DFT results

| Crystal | Space group | System | Theory | Remark | Formation energy [eV per atom] |
|---|---|---|---|---|---|
| hafnium tungsten titanium oxide (Hf<sub>2</sub>WTiO<sub>8</sub>) | C222 | - | LDA | doubtful: it includes the strain energy of another functional's geometry | -3.4 |
| Mn-Ta-Mo-Ir compound MnTaMoIr | F-43m | - | PET-OMat-S (machine-learned potential) | - | -0.2 |
| cadmium copper oxide (CdCu<sub>2</sub>O<sub>3</sub>) | Cmmm | - | HSE06 | doubtful: it includes the strain energy of another functional's geometry | -0.5 |
| indium gallium silicide (In<sub>8</sub>GaSi) | P1 | - | GAM | - | 0.1 |
| silver copper selenide (Ag<sub>3</sub>CuSe<sub>2</sub>) | R-3m | - | vdW-DF3-opt1 | doubtful: it includes the strain energy of another functional's geometry | 0.2 |
| SnCu2SbBi2 | Cm | - | rev-vdW-DF2 | doubtful: it includes the strain energy of another functional's geometry | 0.2 |
| Mo1 S6 Se2 Ti3 | C2/m | - | PBEsol | - | -1.1 |
| yttrium gold oxide (YAu<sub>3</sub>O<sub>6</sub>) | C2/m | - | MACE-MPA-0+D3(BJ) (machine-learned potential) | - | -1.1 |
| zinc tungsten selenide (ZnWSe<sub>4</sub>) | P2/c | - | PBEsol | - | -0.2 |
| Al1 In1 S2 Te1 | Cm | - | PET-OMat-S+D3(BJ) (machine-learned potential) | - | -0.7 |
| Zr-Al-Fe-Co compound ZrAlFe<sub>3</sub>Co | R3m | - | r2SCAN | not the ground state; doubtful: it includes the strain energy of another functional's geometry | -0.1 |
| BaSn2Te3 | P-3m1 | P3m1 order with 33% unlike pairs | PET-OMAD-S (machine-learned potential) | - | -0.7 |